Calculated properties

gas-phase reaction ZrMeCl3 → ZrMeCl2 + Cl by ωB97M-V//PBE0-D3(BJ) in PySCF (remark: not checked against measurements) -> bond dissociation enthalpy at 298 K 496.1 kJ/mol
sinoite (disilicon dinitride oxide), N_O-V_O complex, charge 0, spin 1/2, about Cs symmetry, nucleus: N with 3 Si at 1.72 to 1.73 Å, 2.74 Å from the atom with the most spin, mean of 2 alike by r²SCAN on HSE06 geometries -> ¹⁴N nuclear quadrupole coupling constant -1.88 MHz, local spin population from Voronoi analysis 0.037 electrons
bcc iron, S_Fe by RPBE (remark: this method missed its lab check) -> one third of the trace of the isotropic elastic dipole tensor, Tr(P)/3 (positive if the defect expands the lattice) 3.4 eV
pristine Cu(100), ordered monolayer of the alkyne C14H26 (R-C≡CH → RCC* + ½ H2, R = dodecyl) by BEEF-vdW on rev-vdW-DF2 geometries (remark: this kind of calculation missed its lab check) -> packing density with the lowest energy per molecule among 3.94, 4.51 and 5.26 5.26 molecules/nm²
an isolated pair of neutral N and As atoms, lowest electronic state found, relative to the separate atoms by scalar-relativistic MP2 (remark: not checked against measurements) -> interatomic potential at 1 Å 31.63 eV, interatomic potential at 1.1 Å 15.18 eV, interatomic potential at 1.2 Å 5.312 eV, interatomic potential at 1.3 Å -0.353 eV, interatomic potential at 1.4 Å -3.407 eV, interatomic potential at 1.5 Å -4.872 eV
monoclinic zirconia, Zr_i, charge +1, spin 1/2, about C1 symmetry, nucleus: O with 5 Zr at 2.16 to 2.44 Å and 1 O at 2.45 Å, 2.44 Å from the atom with the most spin by r²SCAN on HSE06 geometries (remark: in a test radical the isotropic part was over 25% off the all-electron value) -> a_iso(¹⁷O) -10.8 MHz, anisotropic part b of the ¹⁷O hyperfine interaction (A∥ = a_iso + 2b) -1.04 MHz
gaseous CoCl2(OMe2), name: dichloro(dimethyl ether)cobalt by ωB97X-D3(BJ) -> Co(center)–Cl(ligand) distance 2.157 Å, Co-O internuclear distance 2.055 Å, chlorine–cobalt–chlorine angle 151 °, min ∠Cl-Co-O 103 °, widest Cl–Co–O angle 105 °
gaseous Zr(NH2)2, name: diamidozirconium by ωB97X-D3(BJ) (remark: a ground state's spin is unsure) -> zero-point energy 1.309 eV, ω_min (harmonic) 130 cm⁻¹, harmonic wavenumber of the highest-frequency mode 3646 cm⁻¹
an intermediate of the gas-phase ligand exchange AlCl3 + AlH(CH3)2 → AlHCl2 + Al(CH3)2Cl, singlet, with both the old and the new bonds by ωB97X-D3(BJ) -> Al-Cl internuclear distance for the bond formed in going from reactants to products 2.33 Å, MBO of the Al–Cl bond that forms in the reaction 0.56
InGaZnO4 in the amorphous state, In atom (neighbours O at 2.10, 2.11, 2.15, 2.20 and 2.27 Å; nearest metal Zn at 3.03 Å; 4.53 Å from the defect) at an O vacancy (charge +1; the missing O was bonded to 2 Ga and 1 Zn; nearest metals Ga at 1.7 Å, Zn at 1.9 Å, In at 2.8 Å, Ga at 2.8 Å and In at 3.4 Å) by LAK on r²SCAN geometries (remark: a learned potential made the glass; this form is never the stable one in HSE06) -> s-projected atomic spin population (PAW sphere) 0.004 electrons, p component of the local spin magnetization in the PAW sphere 0.003 electrons, nd↑ − nd↓ in the atom's PAW sphere 0.001 electrons
an adlayer of NO on Mo/Si-terminated tetragonal MoSi2(110), 1.25 nm² cell by optB88-vdW//rev-vdW-DF2 (remark: not checked against measurements; the surface itself rearranges) -> average adsorption energy per adsorbate at a coverage of 12.0 nm⁻² (negative if bound) -1.72 eV
wurtzite gallium nitride, V_Ga-V_N complex, charge +3, spin 3/2, about Cs symmetry, nucleus: Ga with 4 N at 1.93 to 1.94 Å, 1.93 Å from the atom with the most spin by PBEsol on HSE06 geometries (remark: a state with opposed spins is lower; the ground state is unsure) -> ⁶⁹Ga quadrupole coupling constant -6.64 MHz, local spin population from Voronoi analysis 0.000 electrons